Simulation summary

crystal & space group & case & functional & remark & surface energy per unit area [J m-2] \\
\hline
L12 ScAl3 & Pm-3m & (111) surface, 7.1 Å film & LDA & doubtful: it includes the strain energy of another functional's geometry & 1.48 \\